DFT results

Formula & Space group & System & Method & Result \\
\hline
clean RuAl(110) & - & B atom (bonded to 3 F, and to 2 Ru of the surface) of intact adsorbed BF3, adsorbed at a surface density of 1.00 × 10¹⁴ per cm² & r2SCAN on r2SCAN+rVV10 geometries & ground-state QTAIM charge of B 1.88 e; Bader charge on core-ionised B, counting the hole's positive charge 1.47 e; number of electrons gained by the adsorbate on core-hole formation from Bader analysis, which overestimates the charge transfer 0.88 \\
cubic elemental silicon (Si) & Fd$\bar{3}$m, cubic & B replacing Si at the coherent twin interface with (111) twin plane, charge state 0, with its electron or hole retained, as under heavy doping & r2SCAN (VASP) & Q$_{Bader}$(B), site nearest the fault plane -1.2 e; minimum B–Si separation for the site nearest the fault plane 2.086 Å; off-center displacement of B at the site closest to the fault plane 0.00 Å; Q$_{Bader}$(B), far from the fault -1.2 e; shortest nearest-neighbour distance d(B–Si) at a site remote from the fault 2.078 Å; off-site shift Δr(B) at a site remote from the fault 0.00 Å \\
tetragonal tungsten silicide (WSi$_{2}$) & I4/mmm, tetragonal & bound B–vacancy pair, with the vacancy on the W site,, B adjacent to 4 Si and 3 W & r²SCAN & partial charge on boron from Bader analysis -2.25 e; V$_{Bader}$(B) 12.9 Å^3 \\
sinoite (disilicon dinitride oxide) & - & complex of a boron dopant on a silicon site and a phosphorus dopant on a silicon site, charge 0, atom: B with 3 N at 1.48 to 1.49 Å, part of the defect & r²SCAN & B Bader charge q (ground state) 2.25 e \\